Simulation summary

Within ωB97M-V/SMD//B3LYP-D4, the aqueous cleavage of the Si-H bond of Si-H at a corner of a ten-atom cage cut from silicon and capped with H, as on a (111) face (a cluster model of silicon) by F⁻ (with 3 extra explicit water molecules and 1 M etchant, via an associative route) (remark: this method missed its lab check) is found to have an electronic energy ΔE of the product complex referenced to the free reactants of -47.3 kJ mol⁻¹.

Within ωB97M-V//PBE0-D3(BJ), the gas-phase reaction CH3CH2CH2CH2CH3 → CH3CH2CH2CH2 + CH3 (remark: not checked against measurements) is found to have an enthalpy of reaction at 298 K of 374.4 kJ mol⁻¹.

the aqueous cleavage of the Si-O bond of SiF3-OSi(CH3)3 (a cluster model of a silylated oxide or low-k film) by water (in neat water with 3 additional explicit waters, associative route) was studied in ωB97M-V/SMD//B3LYP-D4 (remark: this method missed its lab check), where its electronic energy of INT3 (adduct) relative to the separated reactants equals -28.0 kJ mol⁻¹, its ΔE_elec of TS4 (Si–O cleavage) vs. separated reactants equals -14.1 kJ mol⁻¹ and its electronic energy ΔE of the product complex referenced to the free reactants equals -27.9 kJ mol⁻¹.

F on O's site in amorphous InGaZnO4 of low density (5.24 g/cm³) (mean over 3 sites with 1 Ga + 1 Zn around the defect's anion, Fermi level at the conduction band minimum, against ½F2 and ½O2) was studied in HSE06 hybrid DFT (remark: a learned potential made the glass; not checked against measurements; some of its traps are shallow in r2SCAN, and may ionise in a larger cell), where its formation energy at charge -1 equals 0.57 eV.

Within one-shot HSE06 on r2SCAN+rVV10 orbitals and geometries, a free-standing (110) film of 4 cation layers cut from rutile (P42/mnm) TiO2 (2×1 cell, with 2 HF taken up on each face per 38 Å² cell) (remark: not checked against measurements; sensitive to the arrangement of H; the k-mesh can miss a band edge) is found to have an ionisation energy (mean of both faces) of 8.06 eV.

Within LAK on r2SCAN geometries, a Zn atom (neighbours O at 1.90, 1.98 and 2.00 Å; nearest metal Ga at 2.68 Å; 1.94 Å from the defect) at an O vacancy (charge +1; the missing O was bonded to 1 Ga and 3 Zn; nearest metals Ga at 1.5 Å, Zn at 1.9 Å, Zn at 2.2 Å, Zn at 2.3 Å and Zn at 3.4 Å) in amorphous Ga-Zn-O with Ga:Zn = 1:5 (remark: a learned potential made the glass; this form is never the stable one in HSE06) is found to have a s-orbital spin population in the atom's PAW sphere of 0.033 electrons, a p-electron spin moment of the atom within its PAW sphere of 0.052 electrons and a d spin density integrated over the atom's PAW sphere of 0.013 electrons.

Within r2SCAN+rVV10, O2 adsorbed on bare Ta(110) (coverage 0.81 per nm², reacted: split into 2 × O (on Ta), 1 O-O bond opened) is found to have a shortest O-Ta bond length between adsorbate and surface of 2.02 angstrom.

The etch step *HfCl2 + HCl(g) → *HfCl2-Cl + H (on 1 O) (HCl splitting its H-Cl bond) on chlorinated (-111) surface of monoclinic HfO2, with 2.3 terminal and 6.9 bridging Cl per nm² (at a site where one Hf atom starts bonded to O at 1.98, O at 2.03, O at 2.06, O at 2.17, O at 2.31, Cl at 2.42, Cl at 2.73 Å, 1.31 nm² cell) was studied in ωB97M-V//r2SCAN+rVV10 (remark: not checked against measurements; an adsorbed atom ends beneath the surface; includes the strain of a crowded layer; other bonds change too), where its energy of the lowest-lying product found for the same dissociation relative to the separated reactants (connectivity may differ from that written) equals 0.71 eV.

The reaction O-H* + RuCp2 → O-Ru(C5H5)* + CpH (RuCp2 = bis(cyclopentadienyl)ruthenium) on a-Ta2O5 (4.7 OH/nm²) (A = 1.27 nm², P = 10 Pa) was studied in transition-state theory on r2SCAN+rVV10 (remark: this method missed its lab check on sticking probabilities; one patch of a glass that a learned potential made; the slab has a lower form), where its Arrhenius parameter Ea for the rate constant from the adsorbed state at 250 °C equals 1.40 eV, its log10 of the forward prefactor in s⁻¹ at 250 °C, with the adsorbed state as the initial state equals 12.1, its log10 of the rate constant from the adsorbed state in s⁻¹ at 250 °C equals -1.4, its log10 of the back-reaction rate constant in s⁻¹ at 250 °C equals 8.8 and its log10 γ (γ = reaction probability per collision) at 250 °C equals -11.2.

the water-solvated [Sn(C3H2O4)(OH)2(H2O)2] complex (octahedral, singlet, ligand bound by 2 carboxyl O; ligand, in any protonation state: malonate) was studied in ωB97M-V/SMD//B3LYP-D4 with 12 explicit outer waters, where its total IAO charge on the outer water molecules equals 0.20 e.

dissociative ionization of gas-phase RuBr3 by electron impact to give RuBr2⁺ + Br + 2e⁻ was studied in CCSD(T)//ωB97X-D3(BJ) (remark: not checked against measurements; a ground state's spin is unsure), where its thermodynamic threshold energy at 0 K equals 11.29 eV.

Within rev-vdW-DF2, the conversion of adsorbed CH2CH2OH and adsorbed oxygen into adsorbed CHCH2OH and adsorbed OH on Ru(0001) (remark: this method missed its lab check) is found to have an activation barrier with respect to the separately adsorbed reactants of 1.40 eV.